Computed values

| Formula | Symmetry | System | Theory | Defect formation energy of interstitial hydrogen in the +1 charge state for EF at the top of the valence band [eV] |
|---|---|---|---|---|
| Mg4TeSe3 | R-3m | interstitial H | r2SCAN+rVV10, against HSE06's band edges | 1.35 |
| Hg2CdSe3 | Cc | H_i | r2SCAN+rVV10, against HSE06's band edges | 0.64 |
| ordered HgSe0.25S0.75 | Pmn2_1 | H_i | r2SCAN+rVV10, against HSE06's band edges | 0.28 |
| Ag6GeO4(SO4) | I4_1/amd | H_i | r2SCAN, against HSE06's band edges | -0.08 |
| ordered In0.5Al0.5SiSe3 | I4/mcm | H_i | r2SCAN+rVV10, against HSE06's band edges | 1.40 |
| PdSiSe | Pca2_1 | H_i | r2SCAN+rVV10, against HSE06's band edges | 0.85 |
| BeCN2 | Cmc2_1 | H_i | r2SCAN, against HSE06's band edges | -0.45 |
| NiHfS2 | P3m1 | interstitial H | r2SCAN, against HSE06's band edges | 2.06 |